When W5Ru in Cmmm is calculated with PET-OMat-S (machine-learned potential), the lowest optical phonon frequency at Γ (imaginary shown as negative) is 102.6 cm^-1. We ran HISS on CaAuZn2Si in #107 (-1.2% uniaxial deformation along [100]) and found that its lowest optical phonon frequency at Γ (imaginary shown as negative) is 93.98 cm^-1. When Mg5SeTe4 in I-4m2 (-1% biaxial strain in the (001) plane) is calculated with r2SCAN, the lowest optical phonon frequency at Γ (imaginary shown as negative) is 40.56 cm^-1, the ⟨ε∞⟩ is 4.860, the direction-averaged n(0) is 2.204 and the birefringence Δn (ne − no) is 0.010. We ran r2SCAN on Na2CdSnO4 in #82 and found that its lowest optical phonon frequency at Γ (imaginary shown as negative) is 117.8 cm^-1, its ⟨ε∞⟩ is 3.314, its direction-averaged n(0) is 1.820 and its birefringence Δn (ne − no) is 0.067.